DFT results

Crystal & System & Method & Remark & Stable defect charge at E_F − E_V = 0, with E_V that of Si [e] & Equilibrium charge state at E_F = E_C in Si [e] \\
\hline
Si vacancy with added 2 H near the interface of SiO2 on Si(001) (model 3) & 3.4 Å into the Si from interface 1 & HSE06 & one site in one model; shallow levels aren't counted; includes a wider rearrangement of the stack & 2 & -1 \\
an O vacancy with added H near the interface of La-doped HfO2/SiO2 on Si(001) & 0.2 Å into the amorphous HfO2 from interface 2, the first interface of SiO2 with HfO2 & HISS & one site in one model; shallow levels aren't counted; the passivant doesn't stay bonded at the defect; includes a wider rearrangement of the stack; its depth differs with its charge & 3 & 1 \\